{"compound": "α-cristobalite SiO2(101) slab terminated by 2.4 Me3SiO and 2.4 OH groups per nm² of surface", "system": "C atom (in a molecule with no bond to the surface; bonded to 3 H and O) of intact adsorbed Hf(MeCp)2Me(OMe), adsorbed at an areal density of 0.61/nm²", "method": "r2SCAN ΔSCF on r2SCAN+rVV10 geometries", "remark": "its lab check passed, but had no case like this; one of several forms of this termination", "core-level C 1s binding energy (from the vacuum level of the adsorbate-free surface, calibrated to one measured line) [eV]": 290.38}